Computed values

| Compound | Symmetry | Theory | Volume [Å³/atom] |
|---|---|---|---|
| CuAu₅Ag₂In₆Sn₂ | Fmm2 | DFT-PBEsol | 20.0 |